Calculated properties

| Crystal | Symmetry | System | Method | Remark | E_surf [J/m2] | experiment |
|---|---|---|---|---|---|---|
| Fe2GaB2 | I41/amd | (110) surface | r²SCAN | - | 1.8 | - |
| Nb5P4 | I4/m | (110) surface | r²SCAN | - | 1.0 | - |
| SrHgCd₂GeS₆(001) slab | Cc, #9 | - | r²SCAN | may be polar | 0.4 | - |
| LaLuO₃(111) slab | Ibca, #73 | - | r²SCAN | - | 0.8 | - |
| LaY₃Hf₂Ta₂N₁₀(100) slab | Pm, #6 | - | GGA-PBEsol | - | 1.7 | - |
| ThTaN₃(121) slab | Pnma, #62 | - | r²SCAN | - | 1.5 | - |
| ZrO₂(102) slab | P4₂/nmc, #137 | - | r²SCAN | - | 1.5 | ZrO2 (tetragonal, P42/nmc): mean surface energy = 0.9 J/m² (powder, nanostructure, surface enthalpy, nanocrystalline, area from XRD crystallite size, oxide melt solution calorimetry) |
| NiIn3 | P-3m1 | (11-21) surface, no spin | RPBE | - | 0.4 | - |